trigonal Sn2ZrS4Te2 in P-3m1, at 8 GPa by DFT-LDA → atomic volume 20.7 Å³/atom
monoclinic Ga2PAs in Cm, +3% biaxial strain in the (010) plane by r²SCAN → atomic volume 22.5 Å³/atom
triclinic Sn2BiSbTe5 in P1 by GGA-PBEsol → atomic volume 33.1 Å³/atom
rhombohedral CsKIn2F6 in R3, +1.6% biaxial strain in the (10-10) plane by GGA-PBEsol → atomic volume 19.7 Å³/atom
MgZrCoIn in F-43m by GGA-PBEsol → atomic volume 16.6 Å³/atom
Pt2Al in Pmma, +1.5% biaxial strain in the (001) plane by PET-OMAD-S (machine-learned potential) → atomic volume 14.7 Å³/atom
orthorhombic LaMnGe in Pmmn, spins up-down-up-down by AM05 → atomic volume 21.1 Å³/atom
Pb4S3Te in C2/m by PET-OMat-S (machine-learned potential) → atomic volume 29.0 Å³/atom